Formula	System	Method	Remark	Mean phonon relaxation rate due to defect scattering at 2 THz [ns⁻¹]	Mean phonon relaxation rate due to defect scattering at 3 THz [ns⁻¹]	Mean phonon relaxation rate due to defect scattering at 4 THz [ns⁻¹]	Mean phonon relaxation rate due to defect scattering at 6 THz [ns⁻¹]	Mean phonon relaxation rate due to defect scattering at 8 THz [ns⁻¹]	Mean phonon relaxation rate due to defect scattering at 12 THz [ns⁻¹]
4H-SiC	Mg_C, 4H, C k site, neutral charge state, off-site Mg (interstitial–vacancy-like), defect concentration 1×10²⁰ cm⁻³	r2SCAN + T-matrix and Boltzmann transport	this method missed its lab check	0.62	3.9	18	270	240	220